At the transition-state theory on RPBE//r2SCAN+rVV10 level, the reaction O-Hf(OiPr)3* → O-Hf(OH)(OiPr)2* + MeCH=CH2 (alkene elimination; following O-H* + Hf(OiPr)4 → O-Hf(OiPr)3* + iPrOH; the grafted Hf is bonded to one O and one OH of the surface) on α-cristobalite SiO2(101) with 4.9 single silanols per nm² (1.63 nm² cell) (remark: not checked against measurements) shows a barrier-crossing rate constant at 100 °C expressed as log10(k/s⁻¹) of -7.3, a barrier-crossing rate constant at 200 °C expressed as log10(k/s⁻¹) of -3.1, a barrier-crossing rate constant at 300 °C expressed as log10(k/s⁻¹) of -0.3 and a barrier-crossing rate constant at 400 °C expressed as log10(k/s⁻¹) of 1.6.